At the PET-OMat-S (machine-learned potential) level, ZrNi2Sb (space group P63/mmc) shows an average volume per atom of 16.1 Å³/atom.

At the hybrid DFT (HSE06) level, Y4S3O4 (space group Amm2) (at 4.5 GPa) shows a calculated band gap of 3.28 eV.

At the DFT (r2SCAN) level, Ni2AgCuSn4 (space group P-3m1) shows an average volume per atom of 18.7 Å³/atom.

At the rVV10 level, ZrTiTe6 (space group P-1) shows a density of states within about 0.4 eV of the Fermi energy of 0.386 states/eV per atom.

According to DFT (r2SCAN), SnGe3 (space group R3m) (at 0.5 GPa) has an a-axis lattice constant of 4.168 Å, a c lattice constant of 40.87 Å, a ρ of 5.454 g/cm3, an average nearest-neighbor distance of 2.514 Å, a distance from tin to the closest atom in its first coordination shell of 2.588 Å and a longest Sn bond length in the first coordination shell of 2.647 Å.

According to evGW0@r²SCAN, InNbF8 (space group Amm2) has a calculated lowest direct bandgap of 8.369 eV and an optical transition energy (median) of 15.57 eV.

According to rVV10, InSeS (space group C2/m) has an effective mass of electrons of 0.22 m₀.

According to DFT (r2SCAN), Ge4SSe3 (space group Cmmm) has an a-axis lattice constant of 7.872 Å, a b of 11.12 Å, a c lattice constant of 3.932 Å, a ρ of 5.399 g/cm3 and an average nearest-neighbor distance of 2.762 Å.

According to DFT (r2SCAN), CaTlO3 (space group Pm-3m) has an enthalpy of formation of -1.25 eV per atom.

According to hybrid DFT (HSE06), Ba2LaRuO6 (space group R-3) has a calculated band gap of 2.24 eV.

According to DFT (PBEsol), Ti3Ir (space group Fm-3m) (remark: not the ground state) has a magnetic moment of 0.14 μB per atom.

At the DFT (PBEsol) level, Ta2Ti3Si4 (space group P21/c) shows an enthalpy of formation of -0.80 eV per atom.